DFT results

HSE06 hybrid DFT gives O-deficient site (V_O) with added N close to the a-Al2O3/a-InGaZn4O7 interface (z = 0.2 Å into amorphous InGaZn4O7, with z = 0 at interface 2) (remark: one site in one model; one charge is only metastable; the glass itself may hold the carrier; this method missed its lab check) a transition level above valence band of amorphous InGaZn4O7 (+2/+1) of 2.51 eV.